Simulation summary

1. amorphous MoO3 with 4.1 OH per nm² (a model of molybdenum's native oxide), carrying the product of Ru(PhEt)(Et-chd) → Ru(PhEt)* + Et-chd, reaction Ru(PhEt)* + H2 → Ru(H2)* + PhEt, 1.46 nm² surface unit cell: HSE06-D3(BJ)//r2SCAN+rVV10 (remark: not checked against measurements; a structure isn't fully relaxed; its electronic state is in doubt; one patch of a glass that a learned potential made; the precursor's own reaction is doubtful) overall energy change of reaction from isolated reactants to isolated products 1.07 eV